Simulation summary

crystal; symmetry; case; functional; result
Se1 Te1 W1; -; atomically thin sheet, +2.4% biaxial strain in its plane; Stillinger-Weber (force field); "energy relative to the unstrained cell 14.82 meV/atom; mean in-plane stress, positive in tension 2.766 N/m"
MnP-type nickel monosilicide; Pnma, No. 62; +2% biaxial strain in the (001) plane, other dimensions held; PET-MAD-S 1.6 (machine-learned potential); "energy relative to the unstrained cell 10.99 meV/atom; mean in-plane stress, positive in tension 7.054 GPa"
Ba2 O6 Ru1 Ti1; Pmm2, No. 25; +1.5% shear strain between [010] and [100]; SevenNet-0 (machine-learned potential); "energy relative to the unstrained cell 0.777 meV/atom; shear stress 1.253 GPa"
Ga5 In1 P6; Cm, No. 8; +2.4% shear strain between [100] and [001]; GFN1-xTB (tight binding); "energy relative to the unstrained cell 1.287 meV/atom; shear stress 0.749 GPa"
B3 N8 V3; P-6, No. 174; -3% uniaxial strain along [1-100]; PET-MAD-S 1.6 (machine-learned potential); "energy relative to the unstrained cell 6.399 meV/atom; uniaxial stress, positive in tension -6.899 GPa"
ZrTiSe4; P2/m; +0.75% biaxial strain in the (100) plane; r²SCAN+D3(BJ); "energy relative to the unstrained cell 0.989 meV/atom; mean in-plane stress, positive in tension 1.028 GPa"
W2S3Se; -; sheet, +1% biaxial strain in its plane; PET-OMAD-S (machine-learned potential); "energy relative to the unstrained cell 3.116 meV/atom; mean in-plane stress, positive in tension 1.683 N/m"
CdI2-type stannic selenide; -; +3% uniaxial strain along [1-100], other dimensions held; revPBE+D3(BJ); "energy relative to the unstrained cell 7.428 meV/atom; uniaxial stress, positive in tension 3.106 GPa"